Calculations on Au2Ni3Sb2 in Cm with DFT (PBE) yield an energy of formation of -0.1 eV/atom.